DFT results

* Nb1 O6 Sr1 W1 (P$\bar{1}$): DFT-r2SCAN magnetization M 0.00 μB per atom
* Mn2 Na4 Rh1 S10 Sc3 (P3m1): DFT-r2SCAN magnetization M 0.00 μB per atom
* Mn2 Te5 Y2 (Cm): r²SCAN+rVV10 magnetization M 0.00 μB per atom
* Al3 O6 Sc1 (C2/c): DFT-r2SCAN magnetization M 0.00 μB per atom
* Ag1 Ca1 Cl4 Cu1 (Imma): DFT-r2SCAN magnetization M 0.00 μB per atom
* SrYO2 (P21/m): DFT-r2SCAN (remark: the magnetic order is undecided) magnetization M 0.01 μB per atom
* Cu1 O8 P2 Sr2 (C2/m): r²SCAN+U magnetization M 0.00 μB per atom
* Mn1 Zn2 (Fd$\bar{3}$m): DFT-r2SCAN magnetization M 0.00 μB per atom
* WMoO5 (Pc): r²SCAN+rVV10 (remark: the magnetic order is undecided) magnetization M 0.01 μB per atom
* B1 Sc1 W4 (Cmcm): DFT-r2SCAN magnetization M 0.00 μB per atom
* Cr1 O5 Si1 Ti1 (C2/c): r²SCAN+U magnetization M 0.00 μB per atom
* Cr2SnO5 (Cmcm): r²SCAN+U+rVV10 magnetization M 0.00 μB per atom
* InMoO (P-3): DFT-r2SCAN magnetization M 0.00 μB per atom
* Mg1 O5 Si1 Te1 (P2$_1$2$_1$2$_1$): r²SCAN+rVV10 magnetization M 0.00 μB per atom
* Ba1 Ni2 O6 Ti1 (Cm): r²SCAN+U magnetization M 0.03 μB per atom
* Cd7 Cr22 S40 (C2): DFT-r2SCAN magnetization M 0.96 μB per atom
* B2 Mn1 Ta1 (Pnma): DFT-r2SCAN magnetization M 0.00 μB per atom
* Cr4 Si3 (Pbcm): DFT-r2SCAN magnetization M 0.01 μB per atom
* Ca1 Co1 Cu1 Ti1 V1 (P4/nmm): DFT-r2SCAN magnetization M 0.00 μB per atom
* Mg1 N2 Ta1 (Cmcm): DFT-r2SCAN magnetization M 0.00 μB per atom
* Cr2 O6 U1 (P$\bar{3}$1m): DFT-r2SCAN magnetization M 0.00 μB per atom
* Ca3 Mo1 O5 (P1): DFT-r2SCAN (remark: the magnetic order is undecided) magnetization M 0.22 μB per atom
* K4Mg2OsTaO6F6 (P3m1): r²SCAN+rVV10 magnetization M 0.00 μB per atom
* Ba1 Cu3 Nb1 O5 (C2/m): DFT-r2SCAN magnetization M 0.00 μB per atom